Simulation summary

At the DFT (r2SCAN) level, Ba7Rh(BO3)6 in R-3 (remark: without LO-TO splitting) shows an ω_max(Γ) of 1322 1/cm.
According to r2SCAN+rVV10, BaLaAgTe2S in Cmcm (remark: without LO-TO splitting) has an ω_max(Γ) of 246 1/cm.
At the DFT (r2SCAN) level, Na5Er4Si4O16F in I-4 (remark: without LO-TO splitting) shows an ω_max(Γ) of 984 1/cm.
According to DFT (r2SCAN), Na2In2SiS6 in Cc (remark: without LO-TO splitting) has an ω_max(Γ) of 553 1/cm.
At the DFT (r2SCAN) level, Cu2BeSiSe4 in I-42m (remark: without LO-TO splitting) shows an ω_max(Γ) of 506 1/cm.
According to r2SCAN+rVV10, BaEr2Se4 in Pnma (remark: without LO-TO splitting) has an ω_max(Γ) of 211 1/cm.
According to DFT (r2SCAN), La2HfSe5 in Pnma (remark: without LO-TO splitting) has an ω_max(Γ) of 208 1/cm.
According to r2SCAN+U+rVV10, KMnBr3 in Pnma (remark: without LO-TO splitting) has an ω_max(Γ) of 226 1/cm.
At the DFT (r2SCAN) level, Mg2MnN3 in Cmc21 (remark: without LO-TO splitting) shows an ω_max(Γ) of 837 1/cm.
At the r2SCAN+U level, FeGa2F9 in P-3m1 (remark: without LO-TO splitting) shows an ω_max(Γ) of 699 1/cm.
According to r2SCAN+rVV10, Ba2AlTe4 in P2_1/m (remark: has imaginary modes; without LO-TO splitting) has an ω_max(Γ) of 338 1/cm.
At the DFT (r2SCAN) level, NaHSeO4 in P2_1/c (remark: without LO-TO splitting) shows an ω_max(Γ) of 3145 1/cm.
According to r2SCAN+rVV10, K2MoO2S2 in C2/c (remark: without LO-TO splitting) has an ω_max(Γ) of 882 1/cm.
At the DFT (r2SCAN) level, BaTiV2O8 in C2/m (remark: without LO-TO splitting) shows an ω_max(Γ) of 964 1/cm.
According to DFT (r2SCAN), CaPd(CO3)2 in R-3 (remark: without LO-TO splitting) has an ω_max(Γ) of 1428 1/cm.
According to r2SCAN+rVV10, La2(C3H2O6)3·6H2O in R32 (remark: without LO-TO splitting) has an ω_max(Γ) of 3577 1/cm.